Computed values

lithium niobate (space group R3c, no. 161), LiNbO₃-type crystal, [01̄11] shear loading on (011̄2), cell otherwise free to relax
functional: DFT (r2SCAN)
distance between the Nb-O neighbours that the load stretches most (at 0% shear strain): 2.135 Å
distance between the Nb-O neighbours that the load stretches most (at 1.4% shear strain): 2.144 Å
distance between the Nb-O neighbours that the load stretches most (at 3.5% shear strain): 2.162 Å
distance between the Nb-O neighbours that the load stretches most (at 7% shear strain): 2.209 Å
distance between the Nb-O neighbours that the load stretches most (at 10.5% shear strain): 2.276 Å
distance between the Nb-O neighbours that the load stretches most (at 14% shear strain): 2.370 Å